Computed values

Compound & Space group & System & Functional & Remark & Result \\
\hline
trigonal ZrSn2S3Te3 & P3m1 & - & DFT (LDA) & - & electronic DOS in a window of about ±0.2 eV centered on the Fermi energy 0.281 states/eV per atom \\
CaHgAs & P63mc & on the lattice of CaAuAs & DFT-HSE06 & - & electronic DOS in a window of about ±0.2 eV centered on the Fermi energy 0.318 states/eV per atom \\
Zr2PtSiGe & I4/m & on the lattice of Ti2PtSiGe & DFT-r2SCAN & - & nearest-neighbor distance averaged over all atoms 2.452 Å; average Zr-site bond length (15 nearest neighbors) 2.960 Å \\
rhombohedral GeTeF6 & R-3 & - & DFT-r2SCAN & - & calculated band-gap energy 1.7 eV \\
Rb2TeSeS4 & P1 & - & DFT-HSE06 & doubtful & hole effective mass (harmonic mean over directions) 1.644 m_0 \\
monoclinic C6HF2N3O6 & C2 & at 1.5 GPa & GW (G₀W₀@r2SCAN) & - & calculated band-gap energy 5.6 eV \\
K2MoF6 & P-3m1 & - & DFT-PBEsol & - & formation energy from the elements -2.7 eV atom⁻¹ \\
trigonal CdPb5SeTe5 & P3m1 & on the lattice of Pb5ZnSeTe5 & DFT-HSE06 & - & calculated band-gap energy 1.0 eV \\
MoRuSi & P-6m2 & on the lattice of MoRuGe & DFT-r2SCAN & - & bulk modulus B_0 218 GPa \\
rhombohedral GaIrRuCr & R3m & +2% uniaxial strain along [1-100] & DFT-r2SCAN & doubtful: the result may have an error that comes from the set-up or the analysis & maximum site-projected spin moment 2.430 μB \\
monoclinic B2ClBr5 & Pm & - & HSE06+D3 & doubtful: two programs disagree under rev-vdW-DF2 & lattice parameter b 7.196 Å \\
BaPb2Te3 & P-3m1 & - & HLE17 & - & electron effective mass 0.34 m_0 \\
tetragonal Ti2Sr2As2OF2 & I4/mmm & - & r2SCAN+rVV10 & - & V/N 17 Å^3/atom \\
Sb2InSn & Cmmm & - & DFT-PBEsol & - & electronic DOS in a window of about ±0.4 eV centered on the Fermi energy 0.528 states/eV per atom; highest Γ-point phonon frequency of the simulation cell 136.9 1/cm \\
tetragonal AlInB2Sb4 & I-42m & - & MACE-MPA-0 (machine-learned potential) & doubtful: it relaxed to a cell whose proportions differ from the given one's by over 8% & shear modulus (VRH average) 20.17 GPa; modulus of elasticity (Hill average) 54.59 GPa; elastic tensor component C11 73.48 GPa; elastic tensor component C12 44.85 GPa; elastic tensor component C13 61.08 GPa; elastic tensor component C33 105.3 GPa \\
ZnGaNO & Pca21 & - & AM05 & - & median energy of optical transitions 7.330 eV \\
monoclinic IrSeSO8 & Cm & - & r2SCAN0 & - & magnetization M 0.1 μB/atom \\
CaRh3Sn2 & P6/mmm & - & DFT (LDA) & doubtful & electronic DOS in a window of about ±0.2 eV centered on the Fermi energy 0.395 states/eV per atom \\
RuCo3Si8 & Cmmm & at 12 GPa & GFN1-xTB (tight binding) & - & V/N 13 Å^3/atom \\
orthorhombic Ag2GeSiTe4 & Fmm2 & +1% uniaxial strain along [001] & DFT-HSE06 & - & calculated band-gap energy 0.6 eV \\
TlNiAlF6 & P312 & +3.6% biaxial strain in the (0001) plane & RS-DDH & - & magnetization M 0.2 μB/atom \\
tetragonal GaAsS4 & I-4 & - & DFT-HSE06 & - & elastic tensor component C33 40.33 GPa; elastic tensor component C44 22.98 GPa; polycrystalline Poisson's ratio ν (Hill average) 0.216; aggregate compressional wave velocity V_P 3.618 km s⁻¹; S-wave velocity of the polycrystalline material 2.179 km s⁻¹; θ_D from elastic constants 246.0 K \\
cubic Sc2GeTe4 & Fd-3m & - & DFT (LDA) & - & calculated band-gap energy 0.4 eV \\
rhombohedral Hg3S2Se & R3m & - & Stillinger-Weber (force field) & - & bulk modulus B_0 62 GPa \\